Simulation summary

With DFT (LDA), we obtain for a perovskite SrHfO$_3$ supercell of 8 formula units with 2 Sr replaced by Gd and another 1 Sr removed (configuration: lowest-energy found, stress: none, space group: Pm, axes: pseudocubic (a ≤ b ≤ c)) (remark: the same calculation in r2SCAN+rVV10 missed its lab check) a soft-mode frequency along a of 87 cm-1, a soft-mode frequency along b of 133 cm-1, a soft-mode frequency along c of 267 cm-1, a soft-mode share of the ionic permittivity along a of 0.18, a soft-mode share of the ionic permittivity along b of 0.10 and a soft-mode share of the ionic permittivity along c of 0.19.
With DFT (LDA), we obtain for perovskite SrHfO3 with 1 Mg for Hf and 1 W for Hf in 8 formula units (lowest arrangement found, stress-free, space group P-1, pseudocubic axes a ≤ b ≤ c) (remark: the same calculation in r2SCAN+rVV10 missed its lab check) a soft-mode frequency along a of 144 cm-1, a soft-mode frequency along b of 174 cm-1, a soft-mode frequency along c of 136 cm-1, a soft-mode share of the ionic permittivity along a of 0.14, a soft-mode share of the ionic permittivity along b of 0.17 and a soft-mode share of the ionic permittivity along c of 0.18.
With r²SCAN+rVV10, we obtain for TiO$_2$ in the rutile structure with Ti partially replaced by Ga and P (1 and 1, respectively, in 16 formula units) (lowest-energy config. found, stress = 0, SG P1, ideal rutile axes, a ≤ b) (remark: this method missed its lab check; the rutile cell can't hold a distortion that may lower it; the cell is polar, so this may be a frozen ferroelectric's response; undoped rutile TiO2 comes out much too soft) a soft-mode frequency along a of 69 cm-1, a soft-mode frequency along b of 75 cm-1, a soft-mode frequency along c of 69 cm-1, a soft-mode share of the ionic permittivity along a of 0.21, a soft-mode share of the ionic permittivity along b of 0.26 and a soft-mode share of the ionic permittivity along c of 0.31.
With DFT-PBEsol, we obtain for anatase-type TiO$_2$ containing 1 interstitial Li and 1 Ti-site Sc for every 16 formula units (lowest-energy configuration found, zero stress, space group Pmm2, ideal anatase axes a ≤ b) (remark: the same calculation in r2SCAN+rVV10 missed its lab check) a soft-mode frequency along a of 51 cm-1, a soft-mode frequency along b of 65 cm-1, a soft-mode frequency along c of 318 cm-1, a soft-mode share of the ionic permittivity along a of 0.35, a soft-mode share of the ionic permittivity along b of 0.12 and a soft-mode share of the ionic permittivity along c of 0.11.
With DFT-PBEsol, we obtain for rock-salt MgO with 8 Be for Mg in 16 formula units (lowest arrangement found, stress-free, space group I41/a, pseudocubic axes a ≤ b ≤ c) (remark: the same calculation in r2SCAN+rVV10 missed its lab check; the rock-salt cell is probably only metastable; the rock-salt cell is far from its ideal form) a soft-mode frequency along a of 128 cm-1, a soft-mode frequency along b of 201 cm-1, a soft-mode frequency along c of 201 cm-1, a soft-mode share of the ionic permittivity along a of 0.26, a soft-mode share of the ionic permittivity along b of 0.11 and a soft-mode share of the ionic permittivity along c of 0.11.
Calculations on bismuth- and potassium-codoped perovskite CaTiO$_3$, 1 Bi and 1 K for Ca per 8 formula units (lowest-energy configuration found, zero stress, Pmm2, pseudocubic axes a ≤ b ≤ c) with r²SCAN+rVV10 (remark: this method missed its lab check; the perovskite cell's tilts and polarity may come from its cation order; functionals give different space groups; the cell is polar, so this may be a frozen ferroelectric's response) yield a soft-mode frequency along a of 41 cm-1, a soft-mode frequency along b of 35 cm-1, a soft-mode frequency along c of 157 cm-1, a soft-mode share of the ionic permittivity along a of 0.41, a soft-mode share of the ionic permittivity along b of 0.90 and a soft-mode share of the ionic permittivity along c of 0.16.
Calculations on perovskite (SrTiO$_3$)_8 containing 2 Sr-site Na and 2 Ti-site Nb (one quasirandom supercell, relaxed to zero stress, Cm, pseudocubic axes chosen so that a ≤ b ≤ c) with DFT (LDA) (remark: the same calculation in r2SCAN+rVV10 missed its lab check; functionals give different space groups; the cell is polar, so this may be a frozen ferroelectric's response; omits the quantum motion that keeps real SrTiO3 non-polar) yield a soft-mode frequency along a of 87 cm-1, a soft-mode frequency along b of 33 cm-1, a soft-mode frequency along c of 33 cm-1, a soft-mode share of the ionic permittivity along a of 0.27, a soft-mode share of the ionic permittivity along b of 0.21 and a soft-mode share of the ionic permittivity along c of 0.21.
With r²SCAN+rVV10, we obtain for B1 MgO with 4 substitutional Be on the Mg sublattice per 16-formula-unit supercell (one SQS, (111) film clamped to the VN lattice, space group P1, pseudocubic axes a ≤ b ≤ c) (remark: this method missed its lab check; for one orientation of the dopants; the film keeps a shear from its dopants' order; r2SCAN+rVV10 missed a lab check of how strain shifts anatase's soft mode) a soft-mode frequency along a of 487 cm-1 and a soft-mode share of the ionic permittivity along c of 0.10.
With r²SCAN+rVV10, we obtain for perovskite BaZrO3 with 2 Al for Zr and 1 O vacancy in 8 formula units (lowest arrangement found, stress-free, space group Amm2, pseudocubic axes a ≤ b ≤ c) (remark: this method missed its lab check; its symmetry isn't settled) a soft-mode frequency along a of 130 cm-1, a soft-mode frequency along b of 130 cm-1, a soft-mode frequency along c of 116 cm-1, a soft-mode share of the ionic permittivity along a of 0.14, a soft-mode share of the ionic permittivity along b of 0.14 and a soft-mode share of the ionic permittivity along c of 0.52.
Calculations on perovskite (BaZrO$_3$)_8 containing 1 Zr-site Ta and 1 O-site N (lowest-energy config. found, stress = 0, SG P4, pseudocubic a ≤ b ≤ c) with DFT-PBEsol (remark: the same calculation in r2SCAN+rVV10 missed its lab check) yield a soft-mode frequency along a of 103 cm-1, a soft-mode frequency along b of 103 cm-1, a soft-mode frequency along c of 116 cm-1, a soft-mode share of the ionic permittivity along a of 0.28, a soft-mode share of the ionic permittivity along b of 0.28 and a soft-mode share of the ionic permittivity along c of 0.37.
Calculations on B1 MgO with 2 substitutional Be on the Mg sublattice per 16-formula-unit supercell (single SQS, (001) film under -2% biaxial strain, space group P1, pseudocubic axes a ≤ b) with r²SCAN+rVV10 (remark: this method missed its lab check; r2SCAN+rVV10 missed a lab check of how strain shifts anatase's soft mode) yield a soft-mode frequency along a of 498 cm-1 and a soft-mode share of the ionic permittivity along b of 0.21.
Calculations on perovskite-phase RbNbO$_3$ (stress-free, space group Amm2, pseudocubic axes a ≤ b ≤ c) with r²SCAN+rVV10 (remark: this method missed its lab check; the perovskite cell is probably only metastable; the soft mode is very sensitive to the pseudopotentials; the cell is polar, so this may be a frozen ferroelectric's response; one mode may be slightly unstable) yield a soft-mode frequency along a of 42 cm-1, a soft-mode frequency along b of 315 cm-1, a soft-mode frequency along c of 315 cm-1, a soft-mode share of the ionic permittivity along a of 0.99, a soft-mode share of the ionic permittivity along b of 0.40 and a soft-mode share of the ionic permittivity along c of 0.40.
Calculations on halite-structure MgO with 2 B on the Mg sublattice and 2 N on the O sublattice, 16 formula units per cell (lowest arrangement found, stress-free, space group Cc, pseudocubic axes a ≤ b ≤ c) with DFT-PBEsol (remark: the same calculation in r2SCAN+rVV10 missed its lab check; the rock-salt cell is probably only metastable) yield a soft-mode frequency along a of 353 cm-1, a soft-mode frequency along b of 399 cm-1, a soft-mode frequency along c of 176 cm-1, a soft-mode share of the ionic permittivity along a of 0.10, a soft-mode share of the ionic permittivity along b of 0.21 and a soft-mode share of the ionic permittivity along c of 0.21.
With r²SCAN+rVV10, we obtain for B1 BaO with 1 substitutional Ca on the Ba sublattice per 16-formula-unit supercell (relaxed to zero stress, R3m symmetry, referred to the pseudocubic cell with a ≤ b ≤ c) (remark: this method missed its lab check; the cell is polar, so this may be a frozen ferroelectric's response) a soft-mode frequency along a of 38 cm-1, a soft-mode frequency along b of 38 cm-1, a soft-mode frequency along c of 38 cm-1, a soft-mode share of the ionic permittivity along a of 0.40, a soft-mode share of the ionic permittivity along b of 0.40 and a soft-mode share of the ionic permittivity along c of 0.40.
With DFT (LDA), we obtain for a rutile TiO$_2$ supercell (8 formula units) containing 1 oxygen vacancy and 2 La substituting for Ti (most stable ordering in the search, (110) layer under +2% equibiaxial strain, P1 phase, a ≤ b along the ideal rutile axes) (remark: the same calculation in r2SCAN+rVV10 missed its lab check; the rutile cell is partly reconstructed; for one orientation of the dopants; r2SCAN+rVV10 missed a lab check of how strain shifts anatase's soft mode; undoped rutile TiO2 comes out much too soft) a soft-mode frequency along a of 210 cm-1 and a soft-mode share of the ionic permittivity along a of 0.09.
With r²SCAN+rVV10, we obtain for perovskite SrHfO3 with 2 In for Hf and 1 O vacancy in 8 formula units (lowest arrangement found, stress-free, space group Pm, pseudocubic axes a ≤ b ≤ c) (remark: this method missed its lab check) a soft-mode frequency along a of 129 cm-1, a soft-mode frequency along b of 222 cm-1, a soft-mode frequency along c of 222 cm-1, a soft-mode share of the ionic permittivity along a of 0.12, a soft-mode share of the ionic permittivity along b of 0.13 and a soft-mode share of the ionic permittivity along c of 0.10.
Calculations on Sr$_5$Ti$_4$O$_{13}$:Ca (Ruddlesden-Popper structure, 4 Ca in place of Sr per 2 f.u.) (lowest-energy arrangement found, stress-free, space group C2221, axes of the ideal Ruddlesden-Popper cell with a ≤ b) with DFT (LDA) (remark: the same calculation in r2SCAN+rVV10 missed its lab check) yield a soft-mode frequency along a of 110 cm-1, a soft-mode frequency along b of 110 cm-1, a soft-mode frequency along c of 179 cm-1, a soft-mode share of the ionic permittivity along a of 0.14, a soft-mode share of the ionic permittivity along b of 0.14 and a soft-mode share of the ionic permittivity along c of 0.11.
With DFT (LDA), we obtain for the Ba$_4$Zr$_3$O$_{10}$ member of the Ruddlesden-Popper homologous series ((001) thin film, biaxial strain ε = -2%, Cmce symmetry, ideal Ruddlesden–Popper axes, a ≤ b) (remark: the same calculation in r2SCAN+rVV10 missed its lab check; the Ruddlesden-Popper cell can't hold tilts that may lower it; r2SCAN+rVV10 missed a lab check of how strain shifts anatase's soft mode) a soft-mode frequency along a of 122 cm-1, a soft-mode frequency along b of 122 cm-1, a soft-mode frequency along c of 157 cm-1, a soft-mode share of the ionic permittivity along a of 0.22, a soft-mode share of the ionic permittivity along b of 0.22 and a soft-mode share of the ionic permittivity along c of 0.28.
Calculations on perovskite (BaTiO$_3$)_8 containing 1 Ba-site La and 1 Ti-site Sc (one stress-free SQS supercell, R3m symmetry, a$_{pc}$ ≤ b$_{pc}$ ≤ c$_{pc}$) with DFT (LDA) (remark: the same calculation in r2SCAN+rVV10 missed its lab check; the cell is polar, so this may be a frozen ferroelectric's response) yield a soft-mode frequency along a of 75 cm-1, a soft-mode frequency along b of 75 cm-1, a soft-mode frequency along c of 75 cm-1, a soft-mode share of the ionic permittivity along a of 0.14, a soft-mode share of the ionic permittivity along b of 0.14 and a soft-mode share of the ionic permittivity along c of 0.14.
Calculations on perovskite BaZrO3 with 2 Y for Ba and 1 Ba vacancy in 8 formula units (lowest arrangement found, stress-free, space group Pmm2, pseudocubic axes a ≤ b ≤ c) with DFT (LDA) (remark: the same calculation in r2SCAN+rVV10 missed its lab check) yield a soft-mode frequency along a of 242 cm-1, a soft-mode frequency along b of 209 cm-1, a soft-mode frequency along c of 201 cm-1, a soft-mode share of the ionic permittivity along a of 0.23, a soft-mode share of the ionic permittivity along b of 0.11 and a soft-mode share of the ionic permittivity along c of 0.13.
With r²SCAN+rVV10, we obtain for TiO$_2$ in the rutile structure with Ti partially replaced by Sc and W (2 and 1, respectively, in 16 formula units) (most stable of the configurations tested, unstressed, monoclinic Cm, axes as in ideal rutile with a ≤ b) (remark: this method missed its lab check; the rutile cell can't hold a distortion that may lower it; functionals disagree on how polar it is; the cell is polar, so this may be a frozen ferroelectric's response; undoped rutile TiO2 comes out much too soft) a soft-mode frequency along a of 38 cm-1, a soft-mode frequency along b of 38 cm-1, a soft-mode frequency along c of 46 cm-1, a soft-mode share of the ionic permittivity along a of 0.32, a soft-mode share of the ionic permittivity along b of 0.32 and a soft-mode share of the ionic permittivity along c of 0.74.
Calculations on perovskite BaTiO3 with 1 Sr for Ba and 1 Hf for Ti in 8 formula units (one quasi-random cell, stress-free, space group R3m, pseudocubic axes a ≤ b ≤ c) with r²SCAN+rVV10 (remark: this method missed its lab check; the cell is polar, so this may be a frozen ferroelectric's response) yield a soft-mode frequency along a of 170 cm-1, a soft-mode frequency along b of 170 cm-1, a soft-mode frequency along c of 170 cm-1, a soft-mode share of the ionic permittivity along a of 0.16, a soft-mode share of the ionic permittivity along b of 0.16 and a soft-mode share of the ionic permittivity along c of 0.16.
Calculations on rutile TiO2 with 1 Bi for Ti and 1 Ta for Ti in 16 formula units (lowest arrangement found, stress-free, space group C2, the ideal rutile cell's axes a ≤ b) with DFT (LDA) (remark: the same calculation in r2SCAN+rVV10 missed its lab check; the rutile cell can't hold a distortion that may lower it; functionals disagree on how polar it is; the cell is polar, so this may be a frozen ferroelectric's response; undoped rutile TiO2 comes out much too soft) yield a soft-mode frequency along a of 28 cm-1, a soft-mode frequency along b of 28 cm-1, a soft-mode frequency along c of 48 cm-1, a soft-mode share of the ionic permittivity along a of 0.13, a soft-mode share of the ionic permittivity along b of 0.13 and a soft-mode share of the ionic permittivity along c of 0.50.
Calculations on (Gd, F) co-doped anatase TiO$_2$ (1 Gd_Ti + 1 F_O in 16 f.u.) (most stable configuration found, fully relaxed, Pm symmetry, ideal anatase axes, a ≤ b) with r²SCAN+rVV10 (remark: this method missed its lab check; functionals give different space groups; the cell is polar, so this may be a frozen ferroelectric's response) yield a soft-mode frequency along a of 250 cm-1, a soft-mode frequency along b of 239 cm-1, a soft-mode frequency along c of 306 cm-1, a soft-mode share of the ionic permittivity along a of 0.52, a soft-mode share of the ionic permittivity along b of 0.38 and a soft-mode share of the ionic permittivity along c of 0.17.
Calculations on rutile-structured TiO$_2$ with In-for-Ti and F-for-O substitutions (1 and 1, respectively, per 16-f.u. supercell) (most stable of the configurations tested, unstressed, monoclinic Cm, axes as in ideal rutile with a ≤ b) with DFT (LDA) (remark: the same calculation in r2SCAN+rVV10 missed its lab check; functionals disagree on how polar it is; the cell is polar, so this may be a frozen ferroelectric's response; undoped rutile TiO2 comes out much too soft) yield a soft-mode frequency along a of 45 cm-1, a soft-mode frequency along b of 45 cm-1, a soft-mode frequency along c of 57 cm-1, a soft-mode share of the ionic permittivity along a of 0.48, a soft-mode share of the ionic permittivity along b of 0.48 and a soft-mode share of the ionic permittivity along c of 0.55.
Calculations on perovskite BaZrO3 with 1 Mg for Ba in 8 formula units (stress-free, space group Amm2, pseudocubic axes a ≤ b ≤ c) with DFT (LDA) (remark: the same calculation in r2SCAN+rVV10 missed its lab check; the cell is polar, so this may be a frozen ferroelectric's response) yield a soft-mode frequency along a of 216 cm-1, a soft-mode frequency along b of 225 cm-1, a soft-mode frequency along c of 225 cm-1, a soft-mode share of the ionic permittivity along a of 0.45, a soft-mode share of the ionic permittivity along b of 0.20 and a soft-mode share of the ionic permittivity along c of 0.20.
With DFT-PBEsol, we obtain for BaZrO$_3$ perovskite with 1 W on Zr sites and 1 barium vacancy per 8 f.u. (stress-free R3m structure, most stable ordering found, pseudocubic frame with a ≤ b ≤ c) (remark: the same calculation in r2SCAN+rVV10 missed its lab check) a soft-mode frequency along a of 106 cm-1, a soft-mode frequency along b of 106 cm-1, a soft-mode frequency along c of 106 cm-1, a soft-mode share of the ionic permittivity along a of 0.13, a soft-mode share of the ionic permittivity along b of 0.13 and a soft-mode share of the ionic permittivity along c of 0.13.